DFT results

TiTa3Co8 intermetallic (P3m1), -0.75% axial strain in the [0001] direction by MACE-MPA-0 (machine-learned potential) → energy relative to the unstrained cell 0.449 meV/atom, uniaxial stress, positive in tension -1.507 GPa